Compound, Symmetry, System, Theory, Remark, Substitution energy [eV]
MnP-type WP, -, "Ag_W center, 1 in 16", MACE-MPA-0 (machine-learned potential), -, 2.16
Sn5Ge8Si, #8, "Bi_Sn center (site 2 of 5), 1 in 15", DFT (LDA), doubtful, 0.95
Ca6SnO8, #225, "Fe_Sn center, 1 in 4", SCAN+rVV10, doubtful: it includes the strain energy of another functional's geometry, 1.93
TiMo2Ge6, C222, "Al substituting for Ge (next to 5 Ge, 2 Mo and 3 Ti), 1 in 24", vdW-DF2, doubtful: it includes the strain energy of another functional's geometry, -1.04
MgTaRuIr, F-43m, "Li substituting for Mg, 1 in 8", MS-B86bl, doubtful, 0.42
Pb3S2Te, #15, "Ag_Pb center (site 1 of 2), 1 in 18", BEEF-vdW, doubtful, 1.16
chalcopyrite AgAlSe2, -, "O_Se center, 1 in 16", optB86b-vdW, doubtful: it includes the strain energy of another functional's geometry, -2.42
chalcopyrite CuBSe2, -, "In_Cu center, 1 in 10", DFT-r2SCAN, -, 2.70